Simulation summary

Measurements on HfSiO4 (amorphous) at ambient pressure find a band gap of 6.0 eV. With HSE06@PBE, we obtain for HfSiO4 [C2, monoclinic] (at 4 GPa) a calculated energy band gap of 6.86 eV.